Calculated properties

Calculations on solid C12H28GeO4 (SMILES CC(C)[O][Ge]([O]C(C)C)([O]C(C)C)[O]C(C)C) (molecular crystal, space group I41/a, 2 formula units per primitive cell) with r2SCAN-D4//rev-vdW-DF2 (remark: the same calculation in rev-vdW-DF2 missed its lab check on differences between like compounds) yield an electronic sublimation energy (no vibrational corrections) of 93.7 kJ mol⁻¹, a molar sublimation enthalpy Δ_subH_m(298 K) of 89.6 kJ mol⁻¹ and a D4 term of the sublimation energy excluding zero-point and thermal effects of 63.5 kJ mol⁻¹.
Calculations on solid Zr(C5Me5)(C7H15N2)(Me)2 (C7H15N2 has SMILES CCN=C[N-]C(C)(C)C) (molecular crystal, space group P21/c, 4 formula units per primitive cell, an ordered model of a disordered crystal) with r2SCAN-D4//rev-vdW-DF2 (remark: the same calculation in rev-vdW-DF2 missed its lab check on differences between like compounds) yield an electronic sublimation energy (no vibrational corrections) of 114.8 kJ mol⁻¹, an estimated sublimation enthalpy ΔH_sub at 298 K (static ΔE_sub − 2RT) of 109.8 kJ mol⁻¹ and a D4 term of the sublimation energy excluding zero-point and thermal effects of 77.6 kJ mol⁻¹.
Calculations on solid Ta(C5Me5)(CH2tBu)2(NtBu) (CH2tBu has SMILES CC(C)(C)[CH2-]) (molecular crystal, space group P21/c, 4 formula units per primitive cell) with r2SCAN+rVV10//rev-vdW-DF2 (remark: the same calculation in rev-vdW-DF2 missed its lab check on differences between like compounds) yield an electronic sublimation energy (no vibrational corrections) of 142.7 kJ mol⁻¹ and an estimated sublimation enthalpy ΔH_sub at 298 K (static ΔE_sub − 2RT) of 137.8 kJ mol⁻¹.
Calculations on the sublimation 1/2 In2(C6H9F3NO)2(Me)4(s) → InC8F3H15NO(g) (C6H9F3NO has SMILES CC(C)(C)N=C([O-])C(F)(F)F) (molecular crystal, space group P21/c, 2 formula units per primitive cell, hypothetical packing copied from the Al analogue, an ordered model of a disordered crystal) with rev-vdW-DF2 (remark: this method missed its lab check on differences between like compounds; this functional's sublimation energies depend on the pseudopotentials) yield an electronic sublimation energy (no vibrational corrections) of 105.8 kJ mol⁻¹ and an estimated sublimation enthalpy ΔH_sub at 298 K (static ΔE_sub − 2RT) of 100.9 kJ mol⁻¹.
With r2SCAN+rVV10//rev-vdW-DF2, we obtain for solid Zr(thd)3(NO3) (molecular crystal, space group P-1, 2 formula units per primitive cell, hypothetical packing copied from the Hf analogue, an ordered model of a disordered crystal) (remark: the same calculation in rev-vdW-DF2 missed its lab check on differences between like compounds) an electronic sublimation energy (no vibrational corrections) of 176.4 kJ mol⁻¹ and an estimated sublimation enthalpy ΔH_sub at 298 K (static ΔE_sub − 2RT) of 171.5 kJ mol⁻¹.
With r2SCAN-D4//rev-vdW-DF2, we obtain for solid Ni(S2CNEt2)2 (molecular crystal, space group P21/c, 2 formula units per primitive cell) (remark: the same calculation in rev-vdW-DF2 missed its lab check on differences between like compounds) an electronic sublimation energy (no vibrational corrections) of 153.7 kJ mol⁻¹, a molar sublimation enthalpy Δ_subH_m(298 K) of 150.5 kJ mol⁻¹ and a D4 term of the sublimation energy excluding zero-point and thermal effects of 82.4 kJ mol⁻¹.
With r2SCAN-D4//rev-vdW-DF2, we obtain for Al2I6 sublimation to AlI3 vapor (per 1/2 mol of Al2I6) (molecular crystal, space group P21/c, 2 formula units per primitive cell) (remark: the same calculation in rev-vdW-DF2 missed its lab check on differences between like compounds) an electronic sublimation energy (no vibrational corrections) of 98.7 kJ mol⁻¹ and a molar sublimation enthalpy Δ_subH_m(298 K) of 93.9 kJ mol⁻¹.
Calculations on solid Ti(O2CtBu)3(OtBu) (molecular crystal, space group P21, 2 formula units per primitive cell) with r2SCAN+rVV10//rev-vdW-DF2 (remark: the same calculation in rev-vdW-DF2 missed its lab check on differences between like compounds) yield an electronic sublimation energy (no vibrational corrections) of 139.5 kJ mol⁻¹ and an estimated sublimation enthalpy ΔH_sub at 298 K (static ΔE_sub − 2RT) of 134.5 kJ mol⁻¹.
Calculations on solid Rh(C5H7O3)3 (C5H7O3 has SMILES COC(=O)C=C(C)[O-]) (molecular crystal, space group P-1, 2 formula units per primitive cell, hypothetical packing copied from the Al analogue) with rev-vdW-DF2 (remark: this method missed its lab check on differences between like compounds; this functional's sublimation energies depend on the pseudopotentials) yield an electronic sublimation energy (no vibrational corrections) of 140.8 kJ mol⁻¹, an estimated sublimation enthalpy ΔH_sub at 298 K (static ΔE_sub − 2RT) of 135.8 kJ mol⁻¹, a ΔE (crystal → unrelaxed gas-phase molecules) of 150.1 kJ mol⁻¹ and a molecular relaxation energy (gas-phase minimum minus isolated molecule at its crystal geometry) of -9.3 kJ mol⁻¹.
With PBE0-D4//rev-vdW-DF2, we obtain for Ti(C10H19BN)Cl3 as a crystalline solid (molecular crystal, space group P21/c, 4 formula units per primitive cell) (remark: the same calculation in rev-vdW-DF2 missed its lab check on differences between like compounds) an electronic sublimation energy (no vibrational corrections) of 102.8 kJ mol⁻¹, an estimated sublimation enthalpy ΔH_sub at 298 K (static ΔE_sub − 2RT) of 97.9 kJ mol⁻¹ and a D4 term of the sublimation energy excluding zero-point and thermal effects of 100.9 kJ mol⁻¹.
Calculations on the sublimation Zn4(dmae)4(Et)4(s) → Zn4(dmae)4(Et)4(g) (molecular crystal, space group P21/c, 4 formula units per primitive cell, an ordered model of a disordered crystal) with r2SCAN-D4//rev-vdW-DF2 (remark: the same calculation in rev-vdW-DF2 missed its lab check on differences between like compounds) yield an electronic sublimation energy (no vibrational corrections) of 146.6 kJ mol⁻¹, an estimated sublimation enthalpy ΔH_sub at 298 K (static ΔE_sub − 2RT) of 141.6 kJ mol⁻¹ and a D4 term of the sublimation energy excluding zero-point and thermal effects of 101.4 kJ mol⁻¹.
Calculations on solid Tm(C2H12B2N)3(thf) (C2H12B2N has SMILES [BH3-][N+]([BH3-])(C)C) (molecular crystal, space group P21/c, 4 formula units per primitive cell) with PBE0-D4//rev-vdW-DF2 (remark: the same calculation in rev-vdW-DF2 missed its lab check on differences between like compounds) yield an electronic sublimation energy (no vibrational corrections) of 127.5 kJ mol⁻¹, an estimated sublimation enthalpy ΔH_sub at 298 K (static ΔE_sub − 2RT) of 122.6 kJ mol⁻¹ and a D4 term of the sublimation energy excluding zero-point and thermal effects of 131.9 kJ mol⁻¹.
Calculations on solid Ti(C18H15As)Cl4 (C18H15As has SMILES c1ccc([As](c2ccccc2)c2ccccc2)cc1) (molecular crystal, space group P21/c, 4 formula units per primitive cell) with rev-vdW-DF2 (remark: this method missed its lab check on differences between like compounds; this functional's sublimation energies depend on the pseudopotentials) yield an electronic sublimation energy (no vibrational corrections) of 149.7 kJ mol⁻¹, an estimated sublimation enthalpy ΔH_sub at 298 K (static ΔE_sub − 2RT) of 144.8 kJ mol⁻¹, a ΔE (crystal → unrelaxed gas-phase molecules) of 155.1 kJ mol⁻¹ and a molecular relaxation energy (gas-phase minimum minus isolated molecule at its crystal geometry) of -5.3 kJ mol⁻¹.
Calculations on solid Ti(C11H19O4)2(NEt2)2 (C11H19O4 has SMILES CC(C)(C)OC(=O)C=C([O-])OC(C)(C)C) (molecular crystal, space group P-1, 4 formula units per primitive cell, an ordered model of a disordered crystal) with r2SCAN-D4//rev-vdW-DF2 (remark: the same calculation in rev-vdW-DF2 missed its lab check on differences between like compounds) yield an electronic sublimation energy (no vibrational corrections) of 136.6 kJ mol⁻¹, an estimated sublimation enthalpy ΔH_sub at 298 K (static ΔE_sub − 2RT) of 131.6 kJ mol⁻¹ and a D4 term of the sublimation energy excluding zero-point and thermal effects of 102.9 kJ mol⁻¹.
Calculations on solid Nb(acac)(OMe)3Cl (molecular crystal, space group Pbca, 8 formula units per primitive cell) with PBE0-D4//rev-vdW-DF2 (remark: the same calculation in rev-vdW-DF2 missed its lab check on differences between like compounds) yield an electronic sublimation energy (no vibrational corrections) of 110.7 kJ mol⁻¹, an estimated sublimation enthalpy ΔH_sub at 298 K (static ΔE_sub − 2RT) of 105.8 kJ mol⁻¹ and a D4 term of the sublimation energy excluding zero-point and thermal effects of 101.8 kJ mol⁻¹.
Calculations on the vaporization of solid Mo2O2Cl8 to Mo2O2Cl8(g) (molecular crystal, space group P-1, 1 formula unit per primitive cell) with r2SCAN+rVV10//rev-vdW-DF2 (remark: the same calculation in rev-vdW-DF2 missed its lab check on differences between like compounds) yield an electronic sublimation energy (no vibrational corrections) of 116.3 kJ mol⁻¹ and a molar sublimation enthalpy Δ_subH_m(298 K) of 111.4 kJ mol⁻¹.
Calculations on solid In(iPr-amd)3 (molecular crystal, space group R3, 1 formula unit per primitive cell, an ordered model of a disordered crystal) with PBE0-D4//rev-vdW-DF2 (remark: the same calculation in rev-vdW-DF2 missed its lab check on differences between like compounds) yield an electronic sublimation energy (no vibrational corrections) of 112.1 kJ mol⁻¹, a molar sublimation enthalpy Δ_subH_m(298 K) of 109.3 kJ mol⁻¹ and a D4 term of the sublimation energy excluding zero-point and thermal effects of 142.4 kJ mol⁻¹.
Calculations on solid Sn(iPr-amd)2 (molecular crystal, space group Pbca, 8 formula units per primitive cell) with r2SCAN+rVV10//rev-vdW-DF2 (remark: the same calculation in rev-vdW-DF2 missed its lab check on differences between like compounds) yield an electronic sublimation energy (no vibrational corrections) of 132.4 kJ mol⁻¹ and a molar sublimation enthalpy Δ_subH_m(298 K) of 128.3 kJ mol⁻¹.
Calculations on the sublimation Ga2(C4H7O3)2(Me)4(s) → Ga2(C4H7O3)2(Me)4(g) (C4H7O3 has SMILES COC(=O)C(C)[O-]) (molecular crystal, space group P21/c, 2 formula units per primitive cell) with PBE0-D4//rev-vdW-DF2 (remark: the same calculation in rev-vdW-DF2 missed its lab check on differences between like compounds) yield an electronic sublimation energy (no vibrational corrections) of 132.7 kJ mol⁻¹, a molar sublimation enthalpy Δ_subH_m(298 K) of 126.0 kJ mol⁻¹ and a D4 term of the sublimation energy excluding zero-point and thermal effects of 130.0 kJ mol⁻¹.
Calculations on solid W(C5Me5)(CF3)(CO)3 (CF3 has SMILES F[C-](F)F) (molecular crystal, space group Pna21, 4 formula units per primitive cell) with rev-vdW-DF2 (remark: this method missed its lab check on differences between like compounds; this functional's sublimation energies depend on the pseudopotentials) yield an electronic sublimation energy (no vibrational corrections) of 115.4 kJ mol⁻¹, an estimated sublimation enthalpy ΔH_sub at 298 K (static ΔE_sub − 2RT) of 110.5 kJ mol⁻¹, a ΔE (crystal → unrelaxed gas-phase molecules) of 119.2 kJ mol⁻¹ and a molecular relaxation energy (gas-phase minimum minus isolated molecule at its crystal geometry) of -3.7 kJ mol⁻¹.
Calculations on solid Cd(C11H22N2PSSe)2 (C11H22N2PSSe has SMILES CC(C)P(=S)(N=C([Se-])N1CCCC1)C(C)C) (molecular crystal, space group P-1, 2 formula units per primitive cell, an ordered model of a disordered crystal) with PBE0-D4//rev-vdW-DF2 (remark: the same calculation in rev-vdW-DF2 missed its lab check on differences between like compounds) yield an electronic sublimation energy (no vibrational corrections) of 205.0 kJ mol⁻¹, an estimated sublimation enthalpy ΔH_sub at 298 K (static ΔE_sub − 2RT) of 200.0 kJ mol⁻¹ and a D4 term of the sublimation energy excluding zero-point and thermal effects of 219.9 kJ mol⁻¹.
With PBE0-D4//rev-vdW-DF2, we obtain for solid Ga(C9H15N2)(Me)2 (C9H15N2 has SMILES CC(C)(C)NCc1ccc[n-]1) (molecular crystal, space group P21/c, 4 formula units per primitive cell, hypothetical packing copied from the Al analogue) (remark: the same calculation in rev-vdW-DF2 missed its lab check on differences between like compounds) an electronic sublimation energy (no vibrational corrections) of 112.9 kJ mol⁻¹, an estimated sublimation enthalpy ΔH_sub at 298 K (static ΔE_sub − 2RT) of 107.9 kJ mol⁻¹ and a D4 term of the sublimation energy excluding zero-point and thermal effects of 97.8 kJ mol⁻¹.
Calculations on the sublimation 1/2 Ga2(mmp)2(Me)4(s) → GaC7H17O2(g) (molecular crystal, space group P21/c, 2 formula units per primitive cell, hypothetical packing copied from the In analogue) with r2SCAN+rVV10//rev-vdW-DF2 (remark: the same calculation in rev-vdW-DF2 missed its lab check on differences between like compounds) yield an electronic sublimation energy (no vibrational corrections) of 136.7 kJ mol⁻¹ and a molar sublimation enthalpy Δ_subH_m(298 K) of 130.4 kJ mol⁻¹.
With PBE0-D4//rev-vdW-DF2, we obtain for solid Mo(C4H6)(C5H5)(allyl) (C4H6 has SMILES C=CC=C) (molecular crystal, space group P21/c, 4 formula units per primitive cell) (remark: the same calculation in rev-vdW-DF2 missed its lab check on differences between like compounds) an electronic sublimation energy (no vibrational corrections) of 89.7 kJ mol⁻¹, an estimated sublimation enthalpy ΔH_sub at 298 K (static ΔE_sub − 2RT) of 84.8 kJ mol⁻¹ and a D4 term of the sublimation energy excluding zero-point and thermal effects of 94.4 kJ mol⁻¹.